Calculated properties

Formula	Space group	System	Functional	Remark	Surface energy [J m⁻²]
manganese rhodium antimonide (Mn$_{2}$Rh$_{3}$Sb)	P$\bar{3}$m1, No. 164	(10$\bar{1}$0) facet, 15.0 Å slab	GGA-PBEsol	-	1.75
ordered Ba$_{0.5}$Sr$_{0.5}$Au$_{2}$	Immm, No. 71	(100) facet, 4.7 Å slab	GGA-PBEsol	-	0.72
Zn3SSeTe	No. 44	(100) slab, film 4.0 angstroms in thickness	MACE-MPA-0 (machine-learned potential)	-	0.19
MgSc$_{2}$Pt$_{2}$ intermetallic	P4/mbm, No. 127	(100) facet, 14.9 Å slab	LDA	doubtful: it includes the strain energy of another functional's geometry	1.70
MgSc$_{4}$Al$_{5}$ intermetallic	P4/mmm, No. 123	(110) facet, 4.5 Å slab	PET-OMat-S (machine-learned potential)	-	0.97
barium iridium silicide (BaIr$_{4}$Si$_{4}$)	I4/m, No. 87	(001) facet, 8.2 Å slab	GGA-PBEsol	-	1.72
Mg6Bi2N	Fm-3m	(111) surface, 20.8 Å film	r²SCAN	-	0.50
tungsten vanadium oxide (WVO$_{4}$)	Pmn2$_{1}$, No. 31	(100) facet, 5.6 Å slab	r²SCAN	-	1.26
CdInPS	R3m	(11-20) surface, 4.1 Å film	PET-OMat-S+D3(BJ) (machine-learned potential)	-	0.57
LaRhIn intermetallic	P$\bar{6}$2m, No. 189	(10$\bar{1}$0) facet, 6.5 Å slab	PET-OMat-S (machine-learned potential)	-	0.87
Ca4Mg5Sc	P4/mmm	(110) surface, 8.0 Å film	MACE-MPA-0 (machine-learned potential)	-	0.57
scandium tin telluride (ScSnTe)	P4/nmm, No. 129	(100) facet, 10.1 Å slab	r2SCAN+SOC	-	0.79
MoPd$_{5}$ intermetallic	P$\bar{6}$2m, No. 189	(10$\bar{1}$0) facet, 12.4 Å slab	GGA-PBEsol	-	2.04
ZnIn$_{4}$P$_{4}$S	R3m, No. 160	(11$\bar{2}$0) facet, 4.1 Å slab	GGA-PBEsol	-	0.52
Zr$_{2}$AuAl$_{2}$ intermetallic	P4/mbm, No. 127	(100) facet, 9.8 Å slab	HISS+SOC	doubtful: it includes the strain energy of another functional's geometry	2.07
AgCuAu2Sn2	Cmme	(010) surface, 19.9 Å film	HSEsol	doubtful: it includes the strain energy of another functional's geometry	0.91